* CoNi2Ga in P4/mmm, -2% biaxial strain in the (001) plane: GGA-PBEsol net magnetization 0.44 μ_B/atom
* LiRuSi2O6 in #146: HSE volume 8.4 A^3/atom
* SnCd2STe2 in Imm2, on the lattice of SnGe2STe2: GGA-PBEsol mean density of states in a window of roughly ±0.2 eV centred on EF 0.213 states/eV per atom
* cubic boron nitride, sheared by +1.2% between the [110] and [001] axes: r²SCAN median photon energy of the optical transitions 13.06 eV, total energy per atom referenced to zero strain 1.237 meV atom⁻¹, tangential stress 5.593 GPa
* Ti2Ag3 in #139, at 15 GPa: r²SCAN lattice parameter a 3.289 Å, unit cell dimension c 14.37 Å, mass density 8.959 g/cm³, mean nearest-neighbor separation 2.733 Å, shortest Ag nearest-neighbour distance 2.733 Å, longest Ag–neighbour distance in the first coordination sphere 2.878 Å
* Mo5Ag2 in #12: r²SCAN average Ag-site bond length (12 nearest neighbors) 2.844 Å
* Ca2IrGaO6 in #12: OFR2 mean density of states in a window of roughly ±0.2 eV centred on EF 0.475 states/eV per atom, DOS spin polarization near EF -56.08 %, largest single-site spin moment (m_max) 0.970 μ_B
* Cu2CdSnS2Se2 in #5: GGA-PBEsol volume 22.4 A^3/atom